Computed values

Compound, Space group, Case, Theory, Result
tetragonal zircon BiVO4, I41/amd, -, r2SCAN, "lattice thermal conductivity along the most conductive direction at 300 K (BTE, r2SCAN) 2.51 W/m-K"
monoclinic InSbSe, Pm, -, r2SCAN+rVV10, "lattice thermal conductivity along the most conductive direction at 300 K (BTE, r2SCAN) 7.03 W/m-K"
Zn3BeS4, I-42m, "temperature: 300, grain: 20", r2SCAN, "lattice thermal conductivity along the most conductive direction at 300 K (BTE, r2SCAN) 19.66 W/m-K; directionally averaged lattice thermal conductivity κl at 300 K for a monoisotopic composition (Peierls–Boltzmann equation, r2SCAN) 20.11 W/m-K; four-phonon contribution to the total scattering rate of heat-carrying phonons at 300 K (BTE, r2SCAN) 9.2 %; phonon mean free path at 50% cumulative lattice thermal conductivity at 300 K (BTE, r2SCAN) 240.5 nm; phononic thermal conductivity κph parallel to the crystallographic a axis at 300 K from the BTE at the r2SCAN level 18.54 W/m-K; phonon thermal conductivity along b at 300 K from r²SCAN Boltzmann transport calculations 18.54 W/m-K"
Mg4Te3Se, P-43m, temperature: 300, r2SCAN+rVV10, "lattice thermal conductivity along the most conductive direction at 300 K (BTE, r2SCAN) 11.03 W/m-K; directionally averaged lattice thermal conductivity κl at 300 K for a monoisotopic composition (Peierls–Boltzmann equation, r2SCAN) 11.54 W/m-K; four-phonon contribution to the total scattering rate of heat-carrying phonons at 300 K (BTE, r2SCAN) 16.8 %; phonon mean free path at 50% cumulative lattice thermal conductivity at 300 K (BTE, r2SCAN) 125.4 nm; phononic thermal conductivity κph parallel to the crystallographic a axis at 300 K from the BTE at the r2SCAN level 11.03 W/m-K; phonon thermal conductivity along b at 300 K from r²SCAN Boltzmann transport calculations 11.03 W/m-K"
orthorhombic ordered In0.5Al0.5N, Pmc2_1, -, r2SCAN, "lattice thermal conductivity along the most conductive direction at 300 K (BTE, r2SCAN) 97.33 W/m-K"
Sn2SeS, Pmn21, temperature: 300, r2SCAN+rVV10, "lattice thermal conductivity along the most conductive direction at 300 K (BTE, r2SCAN) 2.98 W/m-K; directionally averaged lattice thermal conductivity κl at 300 K for a monoisotopic composition (Peierls–Boltzmann equation, r2SCAN) 1.78 W/m-K; four-phonon contribution to the total scattering rate of heat-carrying phonons at 300 K (BTE, r2SCAN) 12.0 %; phonon mean free path at 50% cumulative lattice thermal conductivity at 300 K (BTE, r2SCAN) 12.9 nm; phononic thermal conductivity κph parallel to the crystallographic a axis at 300 K from the BTE at the r2SCAN level 2.98 W/m-K; phonon thermal conductivity along b at 300 K from r²SCAN Boltzmann transport calculations 0.78 W/m-K"
orthorhombic Ca2SnO4, Pbam, -, r2SCAN, "lattice thermal conductivity along the most conductive direction at 300 K (BTE, r2SCAN) 16.92 W/m-K"
Ge8Te7Se, R3m, -, r2SCAN+rVV10, "lattice thermal conductivity along the most conductive direction at 300 K (BTE, r2SCAN) 2.78 W/m-K"
ZnBe3Te4, I-42m, temperature: 300, r2SCAN+rVV10, "lattice thermal conductivity along the most conductive direction at 300 K (BTE, r2SCAN) 23.87 W/m-K; directionally averaged lattice thermal conductivity κl at 300 K for a monoisotopic composition (Peierls–Boltzmann equation, r2SCAN) 25.81 W/m-K; four-phonon contribution to the total scattering rate of heat-carrying phonons at 300 K (BTE, r2SCAN) 7.1 %; phonon mean free path at 50% cumulative lattice thermal conductivity at 300 K (BTE, r2SCAN) 165.3 nm; phononic thermal conductivity κph parallel to the crystallographic a axis at 300 K from the BTE at the r2SCAN level 23.87 W/m-K; phonon thermal conductivity along b at 300 K from r²SCAN Boltzmann transport calculations 23.87 W/m-K"
monoclinic ordered Mg0.25Zn0.75O, Cm, -, r2SCAN, "lattice thermal conductivity along the most conductive direction at 300 K (BTE, r2SCAN) 31.93 W/m-K"
hexagonal CsHoTe2, P6_3/mmc, -, r2SCAN+rVV10, "lattice thermal conductivity along the most conductive direction at 300 K (BTE, r2SCAN) 2.28 W/m-K"
Cu2Ga2TeSe3, C2, -, r2SCAN, "lattice thermal conductivity along the most conductive direction at 300 K (BTE, r2SCAN) 7.63 W/m-K"